formula	system	method	remark	zinc-67 quadrupolar coupling C_Q [MHz]
InGaZnO4 with an amorphous structure	Zn atom (bonded to 5 O; 3.82 Å from the defect) at an O vacancy holding one H (charge +1; as H on metal; the missing O was bonded to 3 In and 1 Ga; nearest metals In at 1.9 Å, In at 2.1 Å, Ga at 2.4 Å, In at 2.4 Å and Ga at 3.3 Å)	HSE06 on r2SCAN geometries	such values missed their lab check; a learned potential made the glass; includes a lasting rearrangement of the glass	-13.9